DFT results

compound	system	method	remark	¹⁷O quadrupolar coupling constant C_Q [MHz]	quadrupolar asymmetry parameter η_Q
amorphous gallium zinc oxide with an atomic Ga:Zn ratio of 2:1	O atom (bonded to 2 Ga and 2 Zn at 1.93 to 2.08 Å), quenched structure 8, no defects	r2SCAN	such values missed their lab check; a learned potential made the glass	2.53	0.27